Task: estimate the SCAN result for Pt₂NiZr₅ (space group No. 115) (remark: doubtful: it includes the strain energy of another functional's geometry).
Answer: formation enthalpy -0.71 eV atom⁻¹

Q: What does HISS give for the (010) surface of GeSi3C3Sn (space group Amm2) (17.2 Å film) (remark: doubtful: it includes the strain energy of another functional's geometry)?
A: The surface energy per unit area is 1.80 J m-2.

Q: What does r2SCAN meta-GGA give for Sc₆N₅ (space group No. 12)?
A: The mean density of states in a window of roughly ±0.4 eV centred on E_F is 0.205 states/eV per atom.

Q: What does r2SCAN+D3(BJ) give for TiSn₂S₄TeSe (space group No. 8)?
A: The average volume per atom is 24.5 Å^3/atom.

Task: estimate the PET-MAD-S 1.6 (machine-learned potential) result for TiRu3P2 (space group Pmc21).
Answer: incompressibility 205 GPa

Task: estimate the r2SCAN+SOC result for the neutral Al_{Nb} defect (site 1 of 2) in Nb₃Al₄C₆ (space group No. 166) (52-atom supercell, elemental reference states).
Answer: energy of formation 2.22 eV

Q: What does PBEsol+DMFT give for the Co₄Fe(110) surface (space group No. 87) (13.2-Å-thick slab)?
A: The largest paramagnetic-state d-shell local moment at long times is 2.131 μB and the maximum short-time (τ = 0) d-shell moment is 2.509 μB.

Q: What does HSE06 hybrid DFT give for a neutral Zn vacancy (site 2 of 2) in Ag12Zn3Ga (space group P4/mmm) (32-atom cell)?
A: The mean density of states in a window of roughly ±0.4 eV centred on E_F is 0.230 states/eV per atom.

Q: What does r2SCAN meta-GGA give for ordered Hf₀.₂₅Ti₁.₇₅N (space group No. 44)?
A: The average volume per atom is 12.7 Å^3/atom.

Task: estimate the HSE06 hybrid DFT result for the neutral V_{La} defect (site 1 of 2) in Pt₂La₃Si₄ (space group No. 12) (27-atom supercell, elemental reference states) (remark: doubtful: it includes the strain energy of another functional's geometry).
Answer: energy of formation 4.89 eV

Q: What does r2SCAN meta-GGA give for the Sr_{Ca} defect in InNi₄Ca₂Sb₃ (space group No. 21) (site fraction 1/6)?
A: The mean density of states in a window of roughly ±0.4 eV centred on E_F is 0.531 states/eV per atom.

Q: What does PET-OMAD-S (machine-learned potential) give for Ba5SeS3Te (space group Cm)?
A: The transverse wave speed c_T in a polycrystalline solid is 2.130 km s⁻¹ and the θ_D^el is 216.6 K.

Q: What does mBEEF give for PbCd₅Sn₄Se₂Te₈ (space group No. 38)?
A: The calculated bandgap is 0.00 eV.

Q: What does HSE06 hybrid DFT give for the neutral V_{O} defect (site 3 of 3) in ordered Hf₀.₂₅Zr₀.₇₅O₂ (space group No. 21) (cell size N_atoms = 36)?
A: The average outward displacement of the defect's nearest neighbors is -0.003 Å and the maximum host-atom displacement is 0.054 Å.

Task: estimate the HSE06 hybrid DFT result for the neutral V_{B} defect (site 1 of 2) in Cd₃B₂O₆ (space group No. 2) (cell size N_atoms = 44).
Answer: average outward displacement of the defect's nearest neighbors -0.108 Å and maximum host-atom displacement 0.848 Å

Task: estimate the DFT (PBEsol) result for the Ta_{Mo} defect in Mo₃Mg₂O₈ (space group No. 186) (site fraction 1/6) (remark: doubtful: this method may have relaxed the cell to another structure than the given one).
Answer: mean density of states in a window of roughly ±0.4 eV centred on E_F 0.161 states/eV per atom

Task: estimate the BLYP result for the Heusler InPt₂Sc(110) surface (6.9-Å-thick slab) (remark: doubtful: it includes the strain energy of another functional's geometry).
Answer: surface energy per unit area 0.71 J m-2

Q: What does PET-OMAD-S (machine-learned potential) give for AgCuPt₃Ti (space group No. 6)?
A: The mixing enthalpy with respect to Cmmm TiPt₃Ag₂ and Cmmm TiPt₃Cu₂ is 15.50 meV per atom.

Task: estimate the r2SCAN meta-GGA result for a neutral P vacancy in Ba4GeP (space group Fddd) (24-atom cell).
Answer: mean density of states in a window of roughly ±0.4 eV centred on E_F 0.623 states/eV per atom

Task: estimate the HSE06 hybrid DFT result for the Ge_{N} defect (site 2 of 3) in VBa₂N₃ (space group No. 64) (site fraction 1/12).
Answer: calculated widest DOS gap near the Fermi level E_F 0.643 eV, calculated energy gap between occupied and unoccupied states 0.000 eV, net spin magnetization integrated over the cell 1 μB and maximum atom-resolved spin moment 0.299 μB

Task: estimate the r2SCAN+SOC result for a neutral Bi-on-Y antisite in LaYBiTe (space group R3m) (52-atom cell).
Answer: mean density of states in a window of roughly ±0.4 eV centred on E_F 0.444 states/eV per atom

Task: estimate the r2SCAN+SOC result for the neutral Cᵢ defect in Ga₉Zr₂Y (space group No. 123) (24-atom supercell, elemental reference states) (remark: doubtful: it includes the strain energy of another functional's geometry).
Answer: energy of formation 1.88 eV

Q: What does HISS give for the Al₂ZnNi₃(110) surface (space group No. 123) (8.1-Å-thick slab)?
A: The workfunction is 4.89 eV.

Task: estimate the OFR2 result for W substituting for Bi in Ag2SnBiTe4 (space group P2/m) (1 in 4) (remark: doubtful: a missing or small moment may come from starting with too little spin, or none).
Answer: mean density of states in a window of roughly ±0.4 eV centred on E_F 0.343 states/eV per atom